Calculated properties

amorphous InGaZnO_x (In/Ga/Zn molar ratio 5/1/6), O atom (bonded to 1 In, 1 Ga and 1 Zn at 1.81 to 2.19 Å), defect-free, quenched sample 1 by DFT-r2SCAN (remark: such values missed their lab check; a learned potential made the glass) -> quadrupole coupling C_Q of ¹⁷O 4.95 MHz, field-gradient asymmetry η 0.13
bixbyite indium(III) oxide (Ia-3), complex formed by fluorine at an interstitial site and oxygen-site fluorine, charge +1, spin 1/2, about C1 symmetry, nucleus: In with 6 O at 2.09 to 2.22 Å, 2.09 Å from the atom with the most spin by DD-PBE0 on HSE06 geometries (remark: the isotropic part lacks core polarization) -> isotropic ¹¹⁵In hyperfine coupling a -286 MHz, axial ¹¹⁵In hyperfine coupling b (A∥ = a + 2b) 5.95 MHz
β-Si3N4(0001) (6.0 NH2/nm², 6.0 NH/nm²), N atom (in C9H24HfN3; bonded to 2 C and Hf; accepting an H bond from N; one of 3 alike) of the adsorbed product of the step N-H* + Hf(NEtMe)4 → N-Hf(NEtMe)3* + HNEtMe, coverage 0.67 per nm² by r2SCAN on r2SCAN+rVV10 geometries (remark: the product may have lower forms) -> Bader charge of N (ground state) -1.30 e, Bader charge of N (with the core hole, counting its charge) -1.20 e, adsorbate's gain of Bader electrons with the core hole (which overstates the charge transfer) 0.16, range of the initial-state N 1s shifts over the like atoms (highest less lowest) 0.29 eV
Ru(cyclo[C(CH2CH3)CCHCHCH])(EtCp) adsorbed on Ru(10-15) by r2SCAN+rVV10//rev-vdW-DF2 (remark: the same calculation in rev-vdW-DF2 missed its lab check) -> formation energy (against Ru(s), CH4(g) and H2(g)) 10.61 eV
an O vacancy in amorphous InGaZnO4 (cooled at 3 K/ps), 168-atom sample no. 7 by HSE06 (relaxed in HSE06) (remark: a learned potential made the glass; not checked against measurements; the RPA puts such levels lower in energy) -> transition level below conduction band (+2/0, between each charge's most stable site) 0.20 eV
the gas-phase reaction BiH2Cl → BiH + HCl by ωB97M(2)//PBE0-D3(BJ) (remark: not checked against measurements; spin-orbit coupling is treated only roughly) -> reaction enthalpy at 298 K 69.7 kJ/mol
Si-Si bond cleavage in SiH(SiH3)2-SiH3 (a cluster model of silicon) by F⁻ in aqueous solution, 3 further explicit waters, etchant at 1 mol/L, direct path with no adduct by ωB97M-V/SMD//B3LYP-D4 (remark: this method missed its lab check) -> electronic energy of the reactant complex relative to the separated reactants -33.0 kJ/mol, electronic energy of the first transition state relative to the separated reactants (Si-F forms, Si-O forms and Si-Si breaks) 62.2 kJ/mol, electronic energy of the intermediate relative to the separated reactants (with the bond broken and a new group on the center) 41.1 kJ/mol, electronic energy of the second transition state relative to the separated reactants (H transfer) 57.6 kJ/mol, electronic energy of the product complex relative to the separated reactants -71.2 kJ/mol
zinc-blende GaSb (F-43m), H on Sb's site by DFT-HSE06 (remark: an unsure finite-size correction; a charge may not be stable; spin-orbit coupling matters here, and is left out) -> transition level above valence band (+2/0) 0.16 eV, transition level below conduction band (+2/0) 0.72 eV
amorphous HfO2 with 6.7 OH per nm², reaction O-H* + Ru(PhEt)(Et-chd) → O-Ru(PhEt)(Et-chd·H)* (Ru(PhEt)(Et-chd) = (1-ethyl-1,4-cyclohexadiene)(ethylbenzene)ruthenium), 1.19 nm² cell by HSE06-D3(BJ)//r2SCAN+rVV10 (remark: r2SCAN+rVV10 missed its lab check on barriers; a lower path may exist; a structure isn't fully relaxed; crowded by its periodic images; one patch of a glass that a learned potential made) -> activation barrier (from the adsorbed state) 1.54 eV, transition-state energy (relative to the separated reactants) -0.10 eV
diamond cubic silicon (Fd-3m), complex formed by a lattice vacancy and substitutional tellurium, charge -1, spin 1/2, about Cs symmetry, nucleus: Te with 3 Si at 2.62 to 2.64 Å, part of the defect, 3.32 Å from the atom with the most spin by PBEsol on HSE06 geometries (remark: the isotropic part lacks core polarization; in a test radical the isotropic part was over 25% off the all-electron value) -> isotropic ¹²⁵Te hyperfine coupling a 67.2 MHz, axial ¹²⁵Te hyperfine coupling b (A∥ = a + 2b) 2.70 MHz
hydroxylated MgO(111), with 13.1 bridging OH per nm², band of the Si-O stretch of O bonded to three Mg and Si (one mode per cell) at the reacting site after the step O-H* + SiMe3(NMe2) → O-SiMe3* + HNMe2, 0.9 nm² cell by rev-vdW-DF2 (remark: such values missed their lab check in r2SCAN+rVV10; the product may have lower forms) -> harmonic wavenumber 938 cm-1
4H-silicon carbide, silicon-site phosphorus, on the 2a site with 4 C neighbours at a mean 1.88 Å by DFT-r2SCAN -> Bader charge of the P atom (defect charge +1) 2.56 e
a 5-layer stack of WSe2 in AbA BcB CaC BcB CbC stacking, sites lettered from the bottom, anions in capitals by DFT (LDA) (remark: not checked against measurements) -> valence band maximum relative to the vacuum above -5.040 eV, conduction band minimum relative to the vacuum above -4.076 eV
gaseous Cr(PF3), name: (trifluorophosphine)chromium by ωB97X-D3(BJ) -> Cr-P distance 2.688 Å
a-SiO2 (4.1 OH/nm²), Al atom (bonded to C and 2 Cl, and to O of the surface) of intact adsorbed AlMeCl2, coverage 0.69 per nm² by r2SCAN+rVV10 (remark: one small patch, and a learned potential made the glass; the surface is metastable, as it has a lower form) -> bond length Al-C 1.93 Å, shortest bond length Al-Cl 2.15 Å, longest bond length Al-Cl 2.18 Å, bond length Al-O (to the surface) 1.87 Å, height above the adsorbate-free surface's top heavy atom 1.7 Å
bare C54-TiSi2(001), surface Si atom (bonded to H, 2 Si and 4 Ti; level with the adsorbate-free surface's top heavy atom) beside reacted GeH4 (split into GeH3 (on Si and Ti) and H (on Si and Ti)), coverage 0.64 per nm² by PBEsol ΔSCF on r2SCAN+rVV10 geometries (remark: its lab check passed, but had no case like this; the thin slab distorts; the surface is metastable, as it has a lower form; other products may be lower) -> core-level Si 2p3/2 binding energy (from the Fermi level, calibrated to one measured line) 99.63 eV, core-level Si 2p3/2 binding-energy shift (relative to the substrate's own line) 0.48 eV
In-Zn-O in the amorphous phase (In:Zn at. ratio 1:3), In atom (bonded to 6 O; 2.72 Å from the defect) at interstitial H (charge -1; as a hydroxyl; nearest metals Zn at 2.3 Å, Zn at 2.5 Å, Zn at 2.6 Å, In at 2.7 Å and Zn at 3.0 Å) by DFT-r2SCAN (remark: such values missed their lab check, which had only other elements; a learned potential made the glass; it may ionize in a larger cell; metals trap two of the electrons, and in HSE06 such forms are almost never as stable as charge +1) -> quadrupole coupling C_Q of ¹¹⁵In 134 MHz, field-gradient asymmetry η 0.35
wurtzite gallium(III) nitride, aluminum at an interstitial site, in the lowest form on its migration path by DFT-r2SCAN (remark: a rival form or path lies close; not checked against measurements) -> relaxation volume (charge +1, Fermi level at the valence band top) 17.9 Å³, relaxation volume (charge +1, Fermi level at the conduction band bottom) 23.7 Å³
clean Cu(111) surface, C6H6 adsorbed, 0.88 nm² cell, gas at 10 Pa by transition-state theory on rev-vdW-DF2//r2SCAN+rVV10 (remark: this method missed its lab check on desorption) -> log10 of the equilibrium fractional coverage by the intact molecule, ignoring reactions (250 °C) -6.2
SiO2 on polar 4H-SiC surfaces, O atom (bonded to 2 Si at 1.61 Å with an angle of 160°; 3.1 Å from the defect's centre; 4.1 Å into the amorphous SiO2 from the interface at the Si face (0001) of 4H-SiC) at a C dangling bond (backed by three Si, a C adatom over a second-layer C) with added F (charge 0; 1.1 Å into the amorphous SiO2 from the interface at the Si face (0001) of 4H-SiC) in a stack by r2SCAN ΔSCF on HSE06 geometries (remark: atoms' shifts narrowly missed their lab check; one small model of the interface) -> core-level O 1s binding-energy shift (relative to the same atom without the defect) -0.21 eV
tetragonal Ru2Al3 (I4/mmm), Ru_Al–V_Al defect complex by DFT-PBEsol (remark: not checked against measurements; its lowest form is Ru vacancy plus 2 × Ru on Al's site; uses lower magnetic states in which it wasn't relaxed) -> binding energy (positive if they attract) (Ru vacancy and 2 × Ru on Al's site) 2.39 eV
the aqueous equilibrium [Ru(H2O)6]³⁺ + N2H4 ⇌ [Ru(N2H4)(H2O)5]³⁺ + H2O, ligand, in any protonation state: hydrazine by PBE0-D3(BJ)/SMD//B3LYP-D4 with 12 explicit outer waters (remark: the same calculation in ωB97M-V/SMD missed its lab check; the method's mean absolute error on like measurements is 2.2 log units) -> log10 of the binding constant at 25 °C 8.4
loss of one H atom from adsorbed CH3CH2CH2CH2 to the surface, forming CH3CH2CH2CH* and H*, on Al-terminated RuAl(100) by rev-vdW-DF2 -> C-H distance in the transition state (breaking bond) 1.53 Å, magnitude of the transition state's imaginary frequency (rigid slab) 1271 cm-1, net Bader charge on the adsorbate in the transition state -1.25 e, zero-point correction to the forward barrier -0.18 eV
Si0.5Ge0.5(100)-(2×1), with one H on each dimer atom, C atom (in C5H9O2; bonded to H and 2 C) of reacted acetylacetone (enol) (turned into C5H9O2 (with H from the slab, on Si)), coverage 0.82 per nm² by r2SCAN on r2SCAN+rVV10 geometries (remark: one random arrangement of the alloy; other products may be lower) -> Bader charge of C (ground state) -0.15 e, Bader charge of C (with the core hole, counting its charge) -1.25 e, adsorbate's gain of Bader electrons with the core hole (which overstates the charge transfer) 0.12